Computed values

ωB97M(2) with measured sublimation enthalpies predicts that the reaction IrH(PF3)4(g) + CH3OH(g) + 7/4 O2(g) → Ir(s) + 4 PF3(g) + CO2(g) + 5/2 H2O(g) (remark: the same calculation in ωB97M-V missed its lab check) has a reaction enthalpy at 298 K of -5.00 eV.